{"compound": "CdCu3O4", "space_group": "Pm-3m", "method": "DFT (PBEsol)", "remark": "doubtful", "density of electronic states g(E) within roughly 0.2 eV on either side of the Fermi level [states/eV per atom]": 0.704}
{"compound": "vanadium(IV) carbide", "space_group": "P-6m2", "system": "(0001) in-plane biaxial strain of +2%", "method": "DFT (r2SCAN)", "density of electronic states g(E) within roughly 0.2 eV on either side of the Fermi level [states/eV per atom]": 0.359, "average v_F [10⁵ m/s]": 3.563, "spin polarisation in the vicinity of the Fermi level [%]": 15.23, "maximum local spin moment [μB]": 0.811, "strain-induced change in total energy [meV per atom]": 13.29, "average in-plane normal stress (+ tensile, − compressive) [GPa]": 11.04}